Crystal; Symmetry; Theory; Result
antiperovskite Fe3SnC; -; DFT (r2SCAN); N(E_F) with SOC 0.42 per eV per atom
V5W2Mo4; No. 12; DFT (r2SCAN); N(E_F) with SOC 0.71 per eV per atom
Co6Ni3Ir; No. 11; DFT (r2SCAN); "N(E_F) with SOC 0.62 per eV per atom; E_coh with spin-orbit coupling 4.80 eV atom⁻¹"
SrScPt2Al; No. 119; DFT (r2SCAN); N(E_F) with SOC 0.54 per eV per atom
SrSn3; P4mm; DFT (r2SCAN); N(E_F) with SOC 0.23 per eV per atom
WZn6; No. 225; DFT (r2SCAN); "N(E_F) with SOC 0.40 per eV per atom; E_coh with spin-orbit coupling 2.31 eV atom⁻¹"
BaPtAu3; No. 194; DFT (r2SCAN); N(E_F) with SOC 0.33 per eV per atom
Ag4Zn5Sn; No. 71; DFT (r2SCAN); N(E_F) with SOC 0.28 per eV per atom
CaLaPdAu; Amm2; DFT (r2SCAN); N(E_F) with SOC 0.60 per eV per atom
AgNi2I6; No. 162; r2SCAN+U+rVV10; N(E_F) with SOC 0.60 per eV per atom
TaNbNi; Ima2; DFT (r2SCAN); "N(E_F) with SOC 1.04 per eV per atom; E_coh with spin-orbit coupling 6.36 eV atom⁻¹"
HfMoAs4; No. 8; DFT (r2SCAN); N(E_F) with SOC 0.02 per eV per atom